Computed values

formula	space group	theory	result
Sc4CoNi	C2/c	r2SCAN	d ln μ/d ln V of the magnetic moment μ 3.25; B 67.8 GPa
Nb4NiRh4	I4/mmm	r2SCAN	unscreened plasma energy of the conduction electrons 3.35 eV; lowest principal unscreened plasma frequency 3.17 eV; lowest plasmon energy 10.13 eV; solar absorptance αs (opaque) 38 %; visible transmittance T_vis at a film thickness of 10 nm 11 %; hyperbolic bandwidth 0.00 eV
Rb10Au4S	R-3m	r2SCAN	interstitial electron count per f.u. 0.12
SrZn2F7	Cmmm	r2SCAN	average partial charge on strontium by Bader partitioning 1.76 e; average partial charge on zinc by Bader partitioning 1.64 e; average partial charge on fluorine by Bader partitioning -0.72 e
Ca4MgIn	C2/m	r2SCAN	hyperbolic bandwidth 0.00 eV; average interband dielectric loss factor ε″ over the 800–2500 nm band 34
Ba3Fe2NbO9	P-3m1	r2SCAN+U	electric field gradient Vzz at Fe -0.29 ×10²¹ V/m²; (Vxx − Vyy)/Vzz at the Fe site 0.00; electric field gradient Vzz at Nb -0.56 ×10²¹ V/m²; (Vxx − Vyy)/Vzz at the Nb site 0.00; Nb quadrupolar coupling constant CQ (absolute value) 4.32 MHz; highest-frequency Nb NQR line 0.721 MHz
Zr4InSiC2	P-6m2	r2SCAN	R at λ = 450 nm 44 %; R at λ = 550 nm 49 %; R at λ = 633 nm 52 %; R at λ = 650 nm 53 %
double perovskite Ca2FeTaO6	-	r2SCAN+U	electric field gradient Vzz at Ta -3.56 ×10²¹ V/m²; (Vxx − Vyy)/Vzz at the Ta site 0.85; Ta quadrupolar coupling constant CQ (absolute value) 273 MHz; highest-frequency Ta NQR line 54.0 MHz